Simulation summary

Ba2Sn3O8(110) (C2/m), 5.7 Å slab
functional: r2SCAN
conduction band minimum below the vacuum level: 2.5 eV

In3Al2Sb5 (I-4m2), (100) surface, 9.0 Å film
functional: r2SCAN
conduction band minimum below the vacuum level: 3.9 eV

LiCdInSe3(010) (Cm), 8.4 Å slab
functional: vdW-DF-C09
conduction band minimum below the vacuum level: 4.1 eV

baddeleyite-type TaNO(100), 4.9 Å slab
functional: r2SCAN
conduction band minimum below the vacuum level: 5.4 eV

HfS2, Ti dopant on a Hf site (Ti_Hf) in a sheet, doped with 6.25% titanium
functional: sX-LDA
conduction band minimum below the vacuum level: 5.4 eV

CsRbHOCl(010) (Cm), 12.9 Å slab
functional: WC
conduction band minimum below the vacuum level: 1.5 eV

GaMoO4F(001) (P4/nmm), 8.0 Å slab
functional: HSEsol
conduction band minimum below the vacuum level: 4.7 eV

MnPdTe4(010) (C2/m), 4.0 Å slab
functional: r2SCAN
remark: doubtful
conduction band minimum below the vacuum level: 4.3 eV

BaVSn2F8(010) (P-1), 11.0 Å slab
functional: HISS
conduction band minimum below the vacuum level: 2.0 eV

KCl2(010) (C2/m), 10.8 Å slab
functional: HSE12
conduction band minimum below the vacuum level: 2.9 eV

ordered Mg0.5Cd0.25Zn0.25Se(100) (I-42m), 14.8 Å slab
functional: PBEsol
conduction band minimum below the vacuum level: 5.3 eV

Sn2NiF6(10-10) (P-3), 5.1 Å slab
functional: HSE06
conduction band minimum below the vacuum level: 3.3 eV

Li6UO6 (R-3m), (10-11) surface, 5.2 Å film
functional: HISS+SOC
conduction band minimum below the vacuum level: 1.3 eV

NaLuPo2(11-20) (R-3m), 4.4 Å slab
functional: r2SCAN
conduction band minimum below the vacuum level: 3.2 eV

ZrMoO4(110) (I41/amd), 7.0 Å slab
functional: r2SCAN
conduction band minimum below the vacuum level: 2.7 eV

Hf2SnS6 (P-31m), ultrathin sheet, 1-layer
functional: HSE12s
conduction band minimum below the vacuum level: 5.7 eV

ordered Cd0.6Hg0.4S0.8Se0.2(100) (I-4m2), 6.3 Å slab
functional: HSE06
conduction band minimum below the vacuum level: 4.1 eV

ordered Cs0.4Li0.6Br(010) (C2/m), 8.7 Å slab
functional: HISS+SOC
conduction band minimum below the vacuum level: 1.4 eV

ScSeS (C2/m), (001) surface, 5.0 Å film
functional: r2SCAN
conduction band minimum below the vacuum level: 4.0 eV

KTlCl2(11-20) (R3m), 10.8 Å slab
functional: r2SCAN
conduction band minimum below the vacuum level: 1.6 eV

SrO3 (Aea2), (010) surface, 12.9 Å film
functional: HSE06
conduction band minimum below the vacuum level: 1.0 eV

ordered W0.5Mo0.5S0.5Se1.5 (Pmc21), ultrathin sheet, 2-layer-thick film
functional: HSE12+SOC
remark: doubtful
conduction band minimum below the vacuum level: 4.0 eV

Lu2O2Se(11-20) (P63/mmc), 5.6 Å slab
functional: SCAN+rVV10
conduction band minimum below the vacuum level: 3.0 eV

ordered Ga0.4Al0.6As(010) (Cm), 6.0 Å slab
functional: HSE06
conduction band minimum below the vacuum level: 4.8 eV